Calculated properties

[AMSET without the carriers' screening of phonons (r2SCAN's bands fitted to HSE06's, with spin-orbit coupling)] BeGeP2 (No. 122): electron mobility at 600 K (AMSET) = 165 cm²/(V s), peak n-type thermoelectric power factor S²σ at 600 K from AMSET = 39.7 μW/(cm K²), Seebeck coefficient calculated with AMSET at 600 K and an electron concentration of 10¹⁹ cm⁻³ = -365 μV K⁻¹, ZT at optimal n-type doping (T = 600 K, assumed κ_L) = 1.07, AMSET-calculated n-type mobility at 600 K along the axis with the second-highest mobility = 198 cm²/(V s), Fröhlich scattering rate for electrons in the pristine material at 600 K = 21.2 per ps